Calculated properties

Formula & Case & Functional & Spin population summed over all C atoms [electrons] & Spin population summed over all Mg atoms [electrons] & Spin population summed over all N atoms [electrons] & Spin population summed over all Si atoms [electrons] \\
\hline
beta-Si$_3$N$_4$ & nearest-neighbor Mg$_\text{Si}$–C$_\text{Si}$ pair, charge -1, spin 1/2, about C1 symmetry & r2SCAN on HSE06 geometries & 0.00 & 0.00 & 0.98 & 0.02 \\